First-principles data

crystal & symmetry & functional & mean density of states in a window of roughly ±0.2 eV centred on EF [states/eV per atom] & Fermi velocity averaged over the Fermi surface [10⁵ m/s] & Drude ħω_p (rms average over x, y and z) [eV] & bulk resistivity × MFP, directional mean [10⁻¹⁶ Ω m²] \\
\hline
LuBr2 & Fm-3m & PBEsol & 0.846 & 3.749 & 3.912 & 14.57 \\